Calculated properties

FeNi5 in Amm2, orthorhombic, substitutional Pt on the Fe site (Pt_Fe), site fraction 1/6 | DFT (PBEsol) | energy of substitution: 0.12 eV
ordered Mg0.5Zn0.5O (100) surface in P4/nmm, tetragonal, d_slab = 9.0 Å | mBEEF | electron affinity: 3.62 eV
Ca5GaGe2 in I4/mcm, In substituting for Ge, 1 in 8 | DFT (PBEsol) | density of states within about 0.4 eV of the Fermi energy: 0.669 states/eV per atom
IrAl5 in I4/mcm, tetragonal, neutral missing Ir atom (V_Ir), aluminum-rich, 48 atoms/cell | DFT (r2SCAN) | ΔEf: 1.59 eV
Ti2Ta2Co4Al5Ni3 in Cm, monoclinic | MACE-MPA-0 (machine-learned potential) | bulk modulus K: 148 GPa
AgCu8In3 in P3m1 | HSE03 | density of states within about 0.4 eV of the Fermi energy: 0.255 states/eV per atom
MnAl in Pm-3m, cubic, substitutional Ta on the Al site (Ta_Al), site fraction 1/16 | DFT (PBEsol) (remark: doubtful) | total spin magnetic moment of the cell: 27.59 μB
CsKMg2SbAs in Imm2, orthorhombic | BEEF-vdW | mean atomic volume: 33.7 Å³ per atom
Ba2CuWO6 in I4/mmm, tetragonal, substitutional Cl on the O site (Cl_O) (5-fold site), site fraction 1/24 | DFT (r2SCAN) | total spin magnetic moment of the cell: 3 μB | highest spin moment of any atom: 0.589 μB
SrScP (100) surface in P4/nmm, tetragonal, d_slab = 10.4 Å | DFT (PBEsol) | surface energy per unit area: 0.88 J/m^2
Ti3Sn in I4/mmm, tetragonal, substitutional Mg on the Ti site (Mg_Ti) (site 1 of 2), site fraction 1/27 | hybrid DFT (HSE06) | density of states within about 0.4 eV of the Fermi energy: 0.650 states/eV per atom
Mg2HfPd9 in P4/mmm, tetragonal, neutral missing Pd atom (V_Pd) (site 2 of 4), 48-atom simulation cell | DFT (PBEsol) | density of states within about 0.4 eV of the Fermi energy: 0.762 states/eV per atom
LaZr2Ir2 in I4/mmm, tetragonal, neutral missing Zr atom (V_Zr), 25-atom cell, μi = μi(pure element) | r2SCAN+SOC (remark: doubtful: it includes the strain energy of another functional's geometry) | ΔEf: 3.44 eV
Ga4SiGeTe2 in I-4, tetragonal | GLLB-SC (remark: doubtful) | me*: 0.15 m0
Co2NiAl5 (100) surface in I4mm, tetragonal, d_slab = 4.0 Å | r2SCAN+rVV10 | surface energy per unit area: 1.80 J/m^2
SnAs (100) surface in I4mm, tetragonal, d_slab = 9.9 Å | DFT (PBEsol) | surface energy per unit area: 0.69 J/m^2
Sc4TiMnNi6 in P-3m1, trigonal | DFT (r2SCAN) | density of states within about 0.4 eV of the Fermi energy: 0.764 states/eV per atom | spin polarization around the Fermi energy: -5.38 % | highest spin moment of any atom: 3.531 μB
AgCd2TlS4 in I-42m, tetragonal | PBE0 | calculated band-gap energy: 1.79 eV
BaGa5, film with its surfaces parallel to the (10-10) planes, ~8 Å thick, outermost Ga replaced by Au | hybrid DFT (HSE06) (remark: doubtful) | density of states within about 0.2 eV of the Fermi energy: 0.318 states/eV per atom
LaYFe2CSi2 in Cm, monoclinic | SCAN | calculated band-gap energy: 0.00 eV
BiSb3O2S4 in Cm, monoclinic | DFT (r2SCAN) | average bond length from Bi to its 3 closest atoms: 2.209 Å | average bond length from Sb to its 3 closest atoms: 2.445 Å
Ti2Fe2Rh2GaAl in P-4m2, tetragonal, substitutional Nb on the Ti site (Nb_Ti) (site 2 of 2), site fraction 1/8 | DFT (LDA) | calculated E_gap (HOMO-LUMO): 0.000 eV
AuN2Se in P-1, triclinic | r2SCAN+D3(BJ) (remark: doubtful) | harmonic mean of the directional hole effective masses: 1.791 m0
Ir2RhGa4 in I4/mmm, tetragonal, neutral H in an interstitial position (H_i), 28-atom simulation cell | DFT (PBEsol) | density of states within about 0.4 eV of the Fermi energy: 0.425 states/eV per atom
HfCoAl (10-10) surface in P-62m, hexagonal, d_slab = 5.9 Å | hybrid DFT (HSE06) | calculated band-gap energy: 0.00 eV
YPtPdIn in F-43m, (110) surface, 7.1 Å film | HSEsol | calculated band-gap energy: 0.00 eV
Ti4GaC2S in P-6m2, hexagonal | PET-OMAD-S (machine-learned potential) | G_VRH: 113.3 GPa | Hill-averaged Young's modulus: 272.4 GPa | C11: 295.7 GPa | C12: 82.15 GPa | C13: 85.34 GPa | C33: 275.2 GPa
Y3SeS2 in P-3m1, neutral S interstitial, 24-atom cell | DFT (r2SCAN) | max. displacement of host atoms: 0.353 Å
Nb2VMo in F-43m, cubic | DFT (PBEsol) | density of states within about 0.4 eV of the Fermi energy: 1.184 states/eV per atom
NaZr2AsTe2 in R-3m, rhombohedral, substitutional Hf on the Zr site (Hf_Zr), site fraction 1/8 | hybrid DFT (HSE06) | density of states within about 0.4 eV of the Fermi energy: 0.243 states/eV per atom
LaPt2PdSi2 in C2/m, Al substituting for Pt, 1 in 8 | DFT (r2SCAN) | energy of substitution: 1.56 eV
Si3C2Ge in Pmn21, (110) surface, 8.9 Å film | v2-sregTM | density of states within about 0.2 eV of the Fermi energy: 0.183 states/eV per atom